First-principles data

According to SevenNet-l3i5 (machine-learned potential), BiFe₂AlO₆ (P4/mmm) has a V/N of 11.8 A^3/atom.